Computed values

At the HSE06 ΔSCF on r2SCAN+rVV10 geometries level, a Cl atom (in Cl3Hf; bonded to Hf) of the adsorbed product of the step HfCl4 → HfCl3* + Cl* on bare (-111) surface of monoclinic HfO2 (coverage 0.76 per nm²) (remark: its lab check passed, but had no case like this; the product may have lower forms) shows a binding energy E_b of the chlorine 2p3/2 level with respect to the vacuum level of the surface without adsorbates (calibrated to one measured line) of 204.39 eV.

At the r2SCAN ΔSCF on r2SCAN+rVV10 geometries level, a Cl atom (bonded to 3 Ru of the surface; one of 2 alike) of the adsorbed product of the step MoCl4* → MoCl3* + Cl* (earlier: MoCl5 dissociates at its bond to Cl) on pristine ruthenium (0001) substrate (coverage 0.99 per nm²) (remark: its lab check passed, but had no case like this; the product may have lower forms) shows an E_B(Cl 2p3/2) (E_F = 0, calibrated to one experimental line) of 198.73 eV.

At the r2SCAN ΔSCF on r2SCAN+rVV10 geometries level, a Cl atom (in Cl3Si; bonded to Si; one of 3 alike) of the adsorbed product of the step Si-H* + SiCl4 → Si-SiCl3* + HCl on Si(100)-(2×1), with one H on each dimer atom (coverage 0.85 per nm²) (remark: its lab check passed, but had no case like this; the product may have lower forms) shows a binding energy E_b of the chlorine 2p3/2 level with respect to the vacuum level of the surface without adsorbates (calibrated to one measured line) of 204.49 eV.

According to r2SCAN ΔSCF on r2SCAN+rVV10 geometries, a Cl atom (in Cl3Hf; bonded to Hf) of the adsorbed product of the step O-H* + HfCl4 → O-HfCl3* + HCl on α-Al2O3(1-102) after hydroxylation, with 4.1 OH/nm² in terminal and 4.1 OH/nm² in bridging positions (coverage 0.82 per nm²) (remark: its lab check passed, but had no case like this; the product may have lower forms) has a binding energy E_b of the chlorine 2p3/2 level with respect to the vacuum level of the surface without adsorbates (calibrated to one measured line) of 203.77 eV.

According to r2SCAN ΔSCF on r2SCAN+rVV10 geometries, a Cl atom (bonded to Ta) of intact adsorbed TaCl5 on bare Mo(110) (coverage 0.89 per nm²) (remark: its lab check passed, but had no case like this; at best metastable, as a reacted form is lower; a charge-transfer final state, so the main line may lie higher) has an E_B(Cl 2p3/2) (E_F = 0, calibrated to one experimental line) of 197.43 eV.

At the HSE06 ΔSCF on r2SCAN+rVV10 geometries level, a Cl atom (in BCl3HHfO2; bonded to Hf; one of 3 alike) of the adsorbed product of the step B-O-H* + HfCl4 → B-O-HfCl3* + HCl (earlier: BCl3 binds at O-H and loses Cl as HCl, then H2O replaces the grafted group's Cl with OH, releasing HCl (twice)) on α-cristobalite SiO2(101) slab with single (Q3) silanols at a coverage of 4.9 nm⁻² (coverage 0.61 per nm²) (remark: its lab check passed, but had no case like this; the product may have lower forms) shows a binding energy E_b of the chlorine 2p3/2 level with respect to the vacuum level of the surface without adsorbates (calibrated to one measured line) of 204.46 eV.

At the HSE06 ΔSCF on r2SCAN+rVV10 geometries level, a Cl atom (bonded to 3 F, and to N of the surface) of intact adsorbed ClF3 on β-Si3N4(0001) with 6.0 NH2 and 6.0 NH per nm² (coverage 0.67 per nm²) (remark: its lab check passed, but had no case like this; at best metastable, as a reacted form is lower; less sure, as electrons probably drifted into a level that the hole pulls down) shows a binding energy E_b of the chlorine 2p3/2 level with respect to the vacuum level of the surface without adsorbates (calibrated to one measured line) of 207.67 eV.

According to RPBE ΔSCF on r2SCAN+rVV10 geometries, a Cl atom (bonded to Ir of the surface; accepting an H bond from O) of reacted SiHCl3 (split into Cl2Si (on Ir and O), H (on O) and Cl (on Ir)) on (2×2)-O_fcc/Ir(111) at θ_O = 0.25 (coverage 0.98 per nm²) (remark: its lab check passed, but had no case like this; other products may be lower) has an E_B(Cl 2p3/2) (E_F = 0, calibrated to one experimental line) of 197.42 eV.

At the r2SCAN ΔSCF on r2SCAN+rVV10 geometries level, a Cl atom (bonded to Al and 2 Ru of the surface) of reacted AlCl3 (split into AlCl2 (on Ru) and Cl (on Al and Ru)) on clean (110) surface of RuAl (coverage 1.00 per nm²) (remark: its lab check passed, but had no case like this; other products may be lower) shows an E_B(Cl 2p3/2) (E_F = 0, calibrated to one experimental line) of 198.84 eV.

At the RPBE ΔSCF on r2SCAN+rVV10 geometries level, a Cl atom (bonded to W, and to Ni of the surface) of intact adsorbed WOCl4 on pristine (010) facet of Pnma NiSi (smallest lattice constant b) (coverage 0.89 per nm²) (remark: its lab check passed, but had no case like this; the thin slab distorts; the surface is metastable, as it has a lower form; at best metastable, as a reacted form is lower) shows an E_B(Cl 2p3/2) (E_F = 0, calibrated to one experimental line) of 198.66 eV.

According to PBEsol ΔSCF on r2SCAN+rVV10 geometries, a Cl atom (bonded to Hf) of intact adsorbed HfCl4 on clean amorphous InGaZnO4 surface (coverage 0.86 per nm²) (remark: its lab check passed, but had no case like this; one small patch, and a learned potential made the glass) has a binding energy E_b of the chlorine 2p3/2 level with respect to the vacuum level of the surface without adsorbates (calibrated to one measured line) of 204.25 eV.